r2SCAN+rVV10 predicts that the (112) surface of NdSb2 in Cmce has a workfunction of 4.20 eV. r2SCAN+rVV10 gives Bi3InTe4 in R-3m, No. 166 a ΔH_f of -0.25 eV/atom. DD-r2SCANH with spin-orbit coupling gives LaMoO4 in P21/c a theoretical bandgap energy of 1.74 eV. r2SCAN gives Cu2CdSiTe2S2 in C2 a maximum directional lattice thermal conductivity at 300 K from the Boltzmann transport equation with r2SCAN of 3.91 W/(m·K), an average LTC at 300 K excluding isotope scattering, from r2SCAN Boltzmann transport calculations of 3.80 W/(m·K), a relative weight of four-phonon processes in the scattering of heat-conducting phonons at 300 K (r2SCAN Boltzmann transport) of 13.2 %, a cutoff MFP giving half of the total lattice thermal conductivity at 300 K by the BTE with the r2SCAN meta-GGA of 136.1 nm, an a-axis lattice thermal conductivity at 300 K (r2SCAN, phonon BTE) of 3.61 W/(m·K) and a lattice thermal conductivity along the b axis at 300 K (BTE, r2SCAN) of 3.91 W/(m·K).